Task: estimate the a mean-field microkinetic model on optB88-vdW//rev-vdW-DF2 (worse than guessing on published processes) result for thermal ALD of Ru on Ru(0001) from Ru(PhEt)(chd), then HCOOH (doses: 10 Pa for 2 s then 100 Pa for 10 s, with 5 s purges, PhEt: ethylbenzene, chd: 1,3-cyclohexadiene) (remark: this model missed its lab check; the model has no sink for the precursor's carbon, so any that stays limits growth; no growth of Ru, with solid C favoured; that may be false, as this functional puts deposition too far uphill).
Answer: net number of Ru atoms deposited per unit area per cycle at 200 °C 0.026 atoms/nm²